DFT results

Compound, Space group, System, Method, Calculated VBM–CBM gap [eV]
Ni3Rh2, -, "slab model of the (0001) surface, thickness ≈ 10 Å, indexed as {111} in the underlying cubic cell, Cu substituted for the outermost Ni", hybrid DFT (HSE06), 0.00
ordered Mg0.2Zn0.8Se, I-4, -, HSEsol, 2.44